Computed values

ScTaO4 [I-4m2], point defect F_O (next to 1 Sc and 2 Ta), 12.5% F
functional: r2SCAN
remark: doubtful
net spin magnetic moment per cell: 0.279 μ_B
highest spin moment of any atom: 0.109 μ_B

chalcopyrite CuInTe2 (110), 4.4 Å film
functional: PBEsol
IP: 4.84 eV

SnSi4C3Ge2 [Cm], point defect As_Ge (site 2 of 2), 1 in 6
functional: PET-OMat-S (machine-learned potential)
substitution energy E_sub: -0.17 eV

SnSi3 [Fmm2]
functional: PBE
bulk modulus B0: 63 GPa